Computed values

PBE predicts that MnFeCo6 (space group Pmm2) (1/1 superlattice) (remark: doubtful) has an average bond length from Mn to its 12 closest atoms of 2.484 Å.